DFT results

crystal & space group & system & theory & remark & result \\
\hline
IrTi4RhGa2Li4O16 & P21 & - & DFT (r2SCAN) & - & volume 10 Å^3/atom \\
Ni4SmP2 & Pnnm & - & DFT-LDA & 4f levels left out & calculated band gap 0.0 eV \\
Bi2AgCuBa4 & P4/mmm & - & r²SCAN+rVV10 & - & calculated density 6.58 g/cm^3; energy above the convex hull of competing phases 130 meV/atom; E_coh 3.34 eV per atom \\
(311) double perovskite strontium aluminum niobate surface & - & - & DFT (r2SCAN) & - & VBM depth below vacuum 5.2 eV \\
CaPbMgI6 & P312 & - & r²SCAN+rVV10 & - & ΔEf -1.3 eV per atom \\
RuNaRb2Br6 & P21/c & - & r²SCAN+rVV10 & - & ΔEf -1.3 eV per atom \\
CuCr2O8H2 & P21/c & - & r²SCAN+U+rVV10 & - & maximum atomic magnetic moment μ_max 0.70 Bohr magnetons; net magnetization 0.00 T; FM stabilisation energy against the most favourable competing order -7 meV per magnetic atom \\
Al3FeNb2 & Cmcm & - & DFT (r2SCAN) & - & calculated band gap 0.0 eV \\
V3Mg2Li4CsSi12O36 & C2 & - & DFT (r2SCAN) & - & shear modulus of elasticity 26 GPa; Young's modulus of elasticity 66 GPa \\
ScGeTe3 & P-31m & - & r²SCAN+rVV10 & - & volume 31 Å^3/atom \\
RuHfBi12Y2O24 & R-3 & - & DFT (r2SCAN) & - & B0 61 GPa \\
AlMgGdSiN4 & I-4 & - & hybrid DFT (HSE06) & the magnetic order is undecided & net magnetic moment μ 0.0 Bohr magnetons per atom \\
ZnGaIO6 & P42nm & - & hybrid DFT (HSE06) & - & calculated Eg^dir 2.58 eV; calculated band-gap energy (incl. SOC) 2.59 eV \\
cubic molybdenum hexafluoride & - & - & optB86b-vdW & - & ΔEf -2.6 eV per atom \\
Cd4Te2SeS & R3m & - & hybrid DFT (HSE06) & - & calculated band gap 0.9 eV \\
Ta12Lu4O35S & P1 & - & r²SCANh & - & calculated band-gap energy (incl. SOC) 3.23 eV; energy above the convex hull of competing phases 37 meV/atom \\
FeMo20Si42 & P2 & - & DFT (r2SCAN) & - & volume 13 Å^3/atom \\
(110) CaSrI4 surface & P212121 & - & r²SCAN+rVV10 & - & γ_surf 0.3 J/m2 \\
(111) IrMnHf2 surface & Fm-3m & nonmagnetic calculation & DFT (r2SCAN) & - & γ_surf 2.9 J/m2 \\
W2BiSe3SBr2Cl & P1 & As at the Se position (As_Se) & the study of a defect (r²SCAN+rVV10, against HSE06's band edges) & - & defect formation energy at mid-gap under the most favorable growth conditions 0.87 eV \\
NiLa2Ca2O7 & Pc & - & HSEsol & - & ΔEf -2.8 eV per atom \\
MoTe6O6F30 & P-1 & - & r²SCAN+rVV10 & - & net magnetic moment μ 0.0 Bohr magnetons per atom \\
MoBaS4 & I41/a & - & G0W0 from r²SCAN & - & calculated electronic energy gap Eg in the G0W0 approximation 2.08 eV \\
Ca2Cs7H11 & I4/mmm & - & r²SCAN+U ΔSCF, scaled to measurement & - & estimated lowest 4f→5d absorption energy of Ce³⁺ 2.21 eV \\